* orthorhombic KNp2Se6 (space group Immm, No. 71): r2SCAN+rVV10 K 3p electron count per atom (filled states) 6.0, barycentre of the filled part of the K 3p band referenced to the Fermi energy -14.18 eV, Np 6d electron count per atom (filled states) 2.2, Np 5f electron count per atom (filled states) 4.1, barycentre of the filled part of the Np 5f band referenced to the Fermi energy -0.81 eV, Se 4p electron count per atom (filled states) 4.4
* cubic strontium yttrium niobate (Sr2YNbO6) (space group Fm-3m, No. 225): DFT (r2SCAN) distance between the nearest niobium and oxygen atoms 1.98 Å, distance between the nearest yttrium and oxygen atoms 2.19 Å, distance between the nearest strontium and oxygen atoms 2.95 Å
* tetragonal BaRhAuSb2 (space group P4/nmm, No. 129): r2SCAN+rVV10 average QTAIM atomic volume of Ba 25.2 Å³, average QTAIM atomic volume of Rh 21.9 Å³, average QTAIM atomic volume of Au 24.7 Å³, average QTAIM atomic volume of Sb 24.8 Å³
* orthorhombic Na5MnO4 (space group Pmn21, No. 31): r2SCAN+U C44 22.2 GPa, C55 34.8 GPa, C66 36.2 GPa